Computed values

Compound  Symmetry  Functional  Result
MoO(SO<sub>4</sub>)  No. 2  r2SCAN+U  valence-band separation E<sub>v1</sub> − E<sub>v2</sub> within the VBM spin channel 0.09 eV
Ce<sub>5</sub>Si<sub>3</sub>  No. 193  r²SCAN  volume per atom 27.4 Å³/atom
BaSmAgS<sub>3</sub>  No. 63  r2SCAN+rVV10  formation enthalpy -1.92 eV atom⁻¹
La<sub>6</sub>YGa<sub>2</sub>  No. 12  r²SCAN  magnetic moment per atom 0.00 μ_B/atom
Sr<sub>2</sub>YAgSe<sub>4</sub>  No. 10  r2SCAN+rVV10  volume per atom 26.9 Å³/atom
Ba6Mg7H26  Immm  r2SCAN shifted to the HSE06 gap  zero-frequency electronic refractive index 1.97; high-frequency relative permittivity 3.89; RI at 589 nm 2.04; long-wavelength Δn 0.014; Δn at 589 nm 0.015; Abbe's number 20
C<sub>16</sub>H<sub>24</sub>Mn<sub>3</sub>N<sub>22</sub>O<sub>10</sub>  No. 2  r2SCAN+rVV10  mean atoms-in-molecules (AIM) basin volume for Mn 9.9 Å3; mean atoms-in-molecules (AIM) basin volume for C 8.8 Å3; mean atoms-in-molecules (AIM) basin volume for O 16.7 Å3; mean atoms-in-molecules (AIM) basin volume for N 13.5 Å3; mean atoms-in-molecules (AIM) basin volume for H 3.5 Å3
Rb<sub>2</sub>NaU<sub>2</sub>O<sub>7</sub>  No. 63  r2SCAN+U  valence band edge splitting ΔE<sub>v</sub> between spin channels 0.97 eV; absolute difference between majority- and minority-spin CBM energies 0.04 eV
Cu6AgAu5  Cmmm  r²SCAN  number of electrons in occupied 3d states per Cu atom 9.8; DOS-weighted average of E − E<sub>F</sub> over occupied Cu 3d states -2.53 eV; number of electrons in occupied 4d states per Ag atom 9.8; DOS-weighted average of E − E<sub>F</sub> over occupied Ag 4d states -5.10 eV; number of electrons in occupied 5d states per Au atom 9.8; DOS-weighted average of E − E<sub>F</sub> over occupied Au 5d states -4.87 eV
Hf<sub>6</sub>N  No. 162  r²SCAN  absorptive part of the interband relative permittivity at 0.5 eV 42; absorptive part of the interband relative permittivity at 0.75 eV 48; absorptive part of the interband relative permittivity at 1 eV 39; absorptive part of the interband relative permittivity at 1.25 eV 26; absorptive part of the interband relative permittivity at 1.5 eV 22; absorptive part of the interband relative permittivity at 2 eV 20
Tl<sub>2</sub>ReBr<sub>2</sub>Cl<sub>4</sub>  No. 139  r2SCAN+rVV10  magnitude of e²qQ/h at the Cl site 25.5 MHz; highest Cl NQR frequency 12.8 MHz
BaTm2NiO5  Pnma  r2SCAN+U  magnitude of e²qQ/h at the Ni site 28.1 MHz; highest Ni NQR frequency 14.1 MHz